First-principles data

[r2SCAN+rVV10] monoclinic GaP6N11 (Cm, no. 8): E_f = -0.53 eV per atom
[r2SCAN] orthorhombic Co2FeTl (Cmcm, no. 63): weighted surface energy γ̄ (Wulff shape) = 1.09 J/m2, flatness of the equilibrium crystal shape = 1.04, Wulff shape elongation = 1.44, equilibrium crystal shape (ECS) sphericity Ψ = 0.92, ΔEf (5 nm particle) = 0.436 eV per atom
[the study of a defect (r2SCAN+rVV10, against HSE06's band edges)] Al2Nb3SeI13 (P1), interstitial H: defect formation energy (DFE) with EF at the center of the band gap, under defect-favoring growth conditions = 1.06 eV
[r2SCAN] tetragonal CaPt8 (I4/mmm, no. 139): shear modulus = 79 GPa, Young's modulus of elasticity = 211 GPa
[HSE06] triclinic Ag5Hf2F13 (P1, no. 1): theoretical Eg = 3.60 eV
[r2SCAN+rVV10] BaNi2Ge2 (I4/mmm), (001) surface, no spin: E_vac − EF = 1.55 eV
[r2SCAN] monoclinic VFe3B4 (P21/m, no. 11), dilute limit of Cu doping: copper heat of solution = 1.03 eV, solution energy of Cu at the solubility limit = 1.03 eV, ΔV per Cu atom = -1.7 Å3, heat of solution at saturation minus that from the element = 0.00 eV
[r2SCAN] trigonal LiCaZnSiC6 (P3m1, no. 156): average volume per atom = 12.8 Å³ per atom
[r2SCAN+rVV10] rhombohedral antimony sulfochloride (R3m, no. 160): bulk modulus B0 = 26 GPa
[RPBE] Pd7PtIn2Al2 (Pm), (210) surface (remark: on the Pd3PtAl2 side of (210), C next to Pt, O to Al and Pd): activation barrier Ea for dissociating gaseous CO2 on the surface, calculated with the RPBE functional = 0.80 eV, DFT-RPBE transition state energy for dissociative chemisorption of CO2 = 0.80 eV
[HSE06] orthorhombic NaSrCaSiO4F (Fmmm, no. 69): theoretical direct band gap = 6.84 eV
[r2SCAN] trigonal LiAlAs (P-3m1, no. 164): average volume per atom = 19.6 Å³ per atom
[r2SCAN+rVV10] tetragonal BaCd2As2 (I4/mmm, no. 139), elements: metals: lowest energy change on exchanging the positions of two dissimilar atoms = 2.37 eV
[r2SCAN] Ni5RuPt4 (Cmmm): volumetric mass density = 14.95 g/cm3, formation energy ΔEcp relative to the most competing phases = 47 meV per atom, atomisation energy per atom = 5.29 eV per atom, DOS at EF = 0.97 per eV per atom
[r2SCAN+rVV10] cubic CsAcTe2 (Fd-3m, no. 227), neutral Te-site vacancy, Te-rich: energy of formation = 4.26 eV
[r2SCAN+rVV10] Pd4Pt4Bi (I4/mmm), (211) surface: E_vac − EF = 4.89 eV